Computed values

1. Sr3Pd2Ag3 (Cmcm): r²SCAN unscreened Drude plasma frequency ħω_p 3.19 eV, minimum principal-axis bare plasma energy ħω_p,min 2.78 eV, position of the lowest plasmon resonance 8.15 eV, plasmonic quality factor −ε$_1$/ε$_2$ at 633 nm 0.37, solar absorptance α$_s$ (opaque) 43 %, visible transmittance T$_{vis}$ at a film thickness of 10 nm 39 %
2. YScAuZn (F-43m, No. 216): r²SCAN unscreened Drude plasma frequency ħω_p 4.70 eV, position of the lowest plasmon resonance 12.41 eV, plasmonic quality factor −ε$_1$/ε$_2$ at 633 nm 0.21, solar absorptance α$_s$ (opaque) 46 %, visible transmittance T$_{vis}$ at a film thickness of 10 nm 46 %, mean ε2 over 800–2500 nm (interband only, no Drude term) 20
3. MoMn$_3$N (Pm-3m, No. 221): r²SCAN unscreened Drude plasma frequency ħω_p 2.92 eV, position of the lowest plasmon resonance 13.16 eV, plasmonic quality factor −ε$_1$/ε$_2$ at 633 nm 0.06, solar absorptance α$_s$ (opaque) 39 %, visible transmittance T$_{vis}$ at a film thickness of 10 nm 20 %, mean ε2 over 800–2500 nm (interband only, no Drude term) 54
4. V4Cr3 (R-3m): r²SCAN unscreened Drude plasma frequency ħω_p 4.62 eV, minimum principal-axis bare plasma energy ħω_p,min 4.40 eV, position of the lowest plasmon resonance 10.30 eV, plasmonic quality factor −ε$_1$/ε$_2$ at 633 nm 0.01, solar absorptance α$_s$ (opaque) 37 %, visible transmittance T$_{vis}$ at a film thickness of 10 nm 14 %
5. CaMgZnGa (F-43m): r²SCAN unscreened Drude plasma frequency ħω_p 6.20 eV, position of the lowest plasmon resonance 12.62 eV, interband absorption edge 0.37 eV, plasmonic quality factor −ε$_1$/ε$_2$ at 633 nm 1.2, solar absorptance α$_s$ (opaque) 26 %, visible transmittance T$_{vis}$ at a film thickness of 10 nm 26 %
6. Y$_2$Pt$_5$B (Cm, No. 8): r²SCAN unscreened Drude plasma frequency ħω_p 3.61 eV, minimum principal-axis bare plasma energy ħω_p,min 2.92 eV, plasmonic quality factor −ε$_1$/ε$_2$ at 633 nm 0.04, solar absorptance α$_s$ (opaque) 42 %, visible transmittance T$_{vis}$ at a film thickness of 10 nm 24 %, width of the energy range where the principal components of Re ε differ in sign 0.00 eV
7. Ba$_5$Pd$_2$Zn$_5$ (C2/m, No. 12): r²SCAN unscreened Drude plasma frequency ħω_p 2.86 eV, minimum principal-axis bare plasma energy ħω_p,min 2.59 eV, position of the lowest plasmon resonance 7.09 eV, plasmonic quality factor −ε$_1$/ε$_2$ at 633 nm 0.84, solar absorptance α$_s$ (opaque) 39 %, visible transmittance T$_{vis}$ at a film thickness of 10 nm 46 %
8. ScNiAl$_4$ (Pmma, No. 51): r²SCAN unscreened Drude plasma frequency ħω_p 3.32 eV, minimum principal-axis bare plasma energy ħω_p,min 2.98 eV, position of the lowest plasmon resonance 15.72 eV, plasmonic quality factor −ε$_1$/ε$_2$ at 633 nm 0.13, solar absorptance α$_s$ (opaque) 38 %, visible transmittance T$_{vis}$ at a film thickness of 10 nm 15 %
9. BaAu$_3$Si$_2$ (C2/m, No. 12): r²SCAN unscreened Drude plasma frequency ħω_p 3.33 eV, minimum principal-axis bare plasma energy ħω_p,min 2.91 eV, plasmonic quality factor −ε$_1$/ε$_2$ at 633 nm 0.07, solar absorptance α$_s$ (opaque) 49 %, visible transmittance T$_{vis}$ at a film thickness of 10 nm 30 %, width of the energy range where the principal components of Re ε differ in sign 0.00 eV
10. Tc$_2$N (P6$_3$/mmc, No. 194): r²SCAN unscreened Drude plasma frequency ħω_p 5.35 eV, position of the lowest plasmon resonance 12.25 eV, solar absorptance α$_s$ (opaque) 41 %, visible transmittance T$_{vis}$ at a film thickness of 10 nm 14 %, width of the energy range where the principal components of Re ε differ in sign 0.00 eV, mean ε2 over 800–2500 nm (interband only, no Drude term) 33
11. Sc8Sb3PTe4 (R-3m): r²SCAN unscreened Drude plasma frequency ħω_p 3.17 eV, minimum principal-axis bare plasma energy ħω_p,min 2.86 eV, position of the lowest plasmon resonance 16.33 eV, solar absorptance α$_s$ (opaque) 61 %, visible transmittance T$_{vis}$ at a film thickness of 10 nm 43 %, width of the energy range where the principal components of Re ε differ in sign 0.00 eV
12. Hf$_6$RhAs$_2$ (P-62m, No. 189): r²SCAN unscreened Drude plasma frequency ħω_p 3.67 eV, minimum principal-axis bare plasma energy ħω_p,min 2.20 eV, position of the lowest plasmon resonance 18.75 eV, plasmonic quality factor −ε$_1$/ε$_2$ at 633 nm 0.08, solar absorptance α$_s$ (opaque) 44 %, visible transmittance T$_{vis}$ at a film thickness of 10 nm 22 %